Simulation summary

Compound	Case	Theory	Remark	Result
Fe at the Cu Σ11 (113) symmetric tilt GB with [1-10] tilt axis (fcc)	one solute atom per 0.85 nm²	r2SCAN	not checked against measurements	surface binding energy of the solute relative to a substitutional site in bulk Cu, negative for binding, at the most stable site on either fracture surface -0.08 eV
H interstitial at the (10-12) twin boundary in WC-type TaN	one solute atom per 0.69 nm²	r2SCAN	not checked against measurements	Rice-Wang change in work of separation per solute atom, solute at its most stable site on either fracture surface (negative if embrittling) -1.02 eV; solute-induced change in work of separation, with the solute at its most stable site on either fracture surface -0.24 J/m2; energy to transfer the solute from an interstitial site in bulk TaN to its most stable site on either fracture surface -2.33 eV